LaOBiS2 (P4/nmm), sheet, 1 layer
functional: DFT-LDA
ionization potential (IP): 5.4 eV